Simulation summary

With r2SCAN, we obtain for the (211) surface plane of Ca₃LaO₄ (space group Pm-3m) a WF of 2.9 eV. Calculations on the (010) surface plane of YPd₄Cu₆Au₂ (space group Cm) with r2SCAN yield a WF of 4.4 eV. With r2SCAN, we obtain for the (101) surface of MnFeB (space group Fmmm) a WF of 3.9 eV. Calculations on the (10-1) surface of Rh2SnAs (space group P21/m) with r2SCAN+rVV10 yield a WF of 4.8 eV. With r2SCAN, we obtain for the (0001) surface plane of Zr₁₉N₂₀ (space group P-3m1) a WF of 6.7 eV. Calculations on the (0001) surface plane of Mg₃Pt (space group P6₃/mmc) with r2SCAN yield a WF of 3.4 eV. With r2SCAN+rVV10, we obtain for the (001) surface plane of TaFeP (space group Pnma) (no spin) a WF of 4.3 eV. With r2SCAN, we obtain for the (01-13) surface plane of Fe₇Co₂ (space group P-3m1) a WF of 4.9 eV. With r2SCAN, we obtain for the (110) surface plane of Zr₃Ru₂OsB₃ (space group P2/m) a WF of 3.4 eV. With PBEsol, we obtain for the (110) surface plane of La₃BN₃ (space group P4/mmm) a WF of 1.9 eV. With r2SCAN, we obtain for the (20-21) surface plane of Nb₃IrAl₂ (space group P6/mmm) a WF of 4.4 eV. Calculations on the (100) surface plane of B2 PdBe with r2SCAN yield a WF of 4.4 eV.